{"compound": "tin ditelluride", "space_group": "P-3m1", "method": "r2SCAN+D3(BJ)", "DOS near E_F (about ±0.4 eV) [states/eV per atom]": 0.501}
{"compound": "NiAgCu₂In₈", "space_group": "C222", "system": "Cd_Cu (next to 8 In and 2 Ni), substitution level 1/6", "method": "BEEF-vdW", "DOS near E_F (about ±0.4 eV) [states/eV per atom]": 0.395}
{"compound": "Fe₄IrCoGe₂", "space_group": "P-4m2", "method": "DFT (PBEsol)", "DOS near E_F (about ±0.4 eV) [states/eV per atom]": 0.656, "spin polarisation in the vicinity of the Fermi level [%]": -18.54, "maximum atom-resolved spin moment [Bohr magnetons]": 2.732}
{"compound": "Sn2Ge7C3", "space_group": "Cm", "system": "P substituting for C (site 2 of 3), 1 in 9", "method": "DFT-LDA", "DOS near E_F (about ±0.4 eV) [states/eV per atom]": 0.105}
{"compound": "MoSi2-type Ti₂Pd", "space_group": "I4/mmm", "system": "Au_Ti, substitution level 1/18", "method": "r2SCAN+SOC", "DOS near E_F (about ±0.4 eV) [states/eV per atom]": 0.842}
{"compound": "Sc2Rh5ZnB2", "space_group": "P4/mbm", "system": "neutral B-on-Zn antisite, 40-atom cell", "method": "r2SCAN+SOC", "DOS near E_F (about ±0.4 eV) [states/eV per atom]": 0.335}
{"compound": "La₄NiPt₃Sn₂", "space_group": "Cm", "method": "r2SCAN meta-GGA", "DOS near E_F (about ±0.4 eV) [states/eV per atom]": 0.619, "energy relative to the composition-weighted average of La₂Ni₂Sn and La₂Pt₂Sn in their Cmmm forms [meV/atom]": -8.879}
{"compound": "ZrNb₂N₃", "space_group": "P-6m2", "system": "S_N (site 1 of 3), substitution level 1/24", "method": "HSE06 hybrid DFT", "DOS near E_F (about ±0.4 eV) [states/eV per atom]": 0.231}
{"compound": "Nb2CuSn", "space_group": "P4/mmm", "system": "neutral Nb vacancy, 32-atom cell", "method": "r2SCAN+SOC", "DOS near E_F (about ±0.4 eV) [states/eV per atom]": 0.505}
{"compound": "Y2GaSnGe", "space_group": "P21/m", "system": "Cd substituting for Ga, 1 in 6", "method": "r2SCAN+SOC", "DOS near E_F (about ±0.4 eV) [states/eV per atom]": 0.510}
{"compound": "Sc₂CuSe", "space_group": "P2₁/m", "system": "S_Se, substitution level 1/8", "method": "HSEsol", "DOS near E_F (about ±0.4 eV) [states/eV per atom]": 0.458}
{"compound": "MgIr₄Zn₂Ga", "space_group": "P4/mmm", "method": "HSEsol", "DOS near E_F (about ±0.4 eV) [states/eV per atom]": 0.288}
{"compound": "Mg₃WRh₄", "space_group": "I4/mmm", "system": "neutral Rh_W, periodic cell with 32 atoms", "method": "rMS-RPBEl", "DOS near E_F (about ±0.4 eV) [states/eV per atom]": 0.422}
{"compound": "Ta₄Pt₅Zn", "space_group": "P4/mmm", "method": "DFT (PBEsol)", "DOS near E_F (about ±0.4 eV) [states/eV per atom]": 0.501}
{"compound": "Ta3Cr8Ga", "space_group": "P3m1", "system": "neutral Ta vacancy (next to 12 Cr, 3 Ga and 1 Ta), 36-atom cell", "method": "DFT (PBEsol)", "DOS near E_F (about ±0.4 eV) [states/eV per atom]": 0.950}
{"compound": "Ta₄AlC₃ MAX phase", "method": "r2SCAN+SOC", "DOS near E_F (about ±0.4 eV) [states/eV per atom]": 0.303}
{"compound": "titanium monoaluminide", "space_group": "Pmma", "system": "Hf_Ti (next to 6 Al and 6 Ti), substitution level 1/16", "method": "vdW-DF3-opt2", "DOS near E_F (about ±0.4 eV) [states/eV per atom]": 0.993}
{"compound": "SrRh₆GeAs₃", "space_group": "P-6m2", "system": "P_As, substitution level 1/9", "method": "HSE06 hybrid DFT", "DOS near E_F (about ±0.4 eV) [states/eV per atom]": 0.343}
{"compound": "TaWGeSi₃", "space_group": "P4mm", "system": "neutral V_Si (next to 1 Ge, 4 Si, 1 Ta and 4 W), periodic cell with 24 atoms", "method": "r2SCAN meta-GGA", "DOS near E_F (about ±0.4 eV) [states/eV per atom]": 0.334}
{"compound": "La₂Pd₃RuGe₄", "space_group": "P-4m2", "method": "DFT-LDA", "DOS near E_F (about ±0.4 eV) [states/eV per atom]": 0.524}
{"compound": "InGa", "space_group": "Cmmm", "method": "DFT-LDA", "DOS near E_F (about ±0.4 eV) [states/eV per atom]": 0.423}
{"compound": "TaNb₄Cu₄Si₄", "space_group": "I4/m", "method": "mBEEF", "DOS near E_F (about ±0.4 eV) [states/eV per atom]": 0.311}
{"compound": "Ag₃PtCu₂Al₁₀", "space_group": "Amm2", "method": "DFT (PBEsol)", "DOS near E_F (about ±0.4 eV) [states/eV per atom]": 0.368, "energy relative to the composition-weighted average of Ag₂CuAl₅ and Pt₂CuAl₅ in their Cmmm forms [meV/atom]": 8.363}
{"compound": "Co₇NiCu₄", "space_group": "P3m1", "system": "Pt_Co (site 5 of 7), dopant: Pt, 14.3%", "method": "r2SCAN meta-GGA", "DOS near E_F (about ±0.4 eV) [states/eV per atom]": 0.676, "spin polarisation in the vicinity of the Fermi level [%]": -50.46, "total spin moment per cell [Bohr magnetons]": 10.94, "maximum atom-resolved spin moment [Bohr magnetons]": 1.928}